DFT results

| Compound | System | Theory | Remark | Average distance between the defect S atom and 3 neighboring Zn atoms [Å] |
|---|---|---|---|---|
| wurtzite zinc oxide | Sn_Zn–S_O complex, q = +2, C3v | PBEsol at r²SCAN's lattice | further local modes may be missing | 2.284 |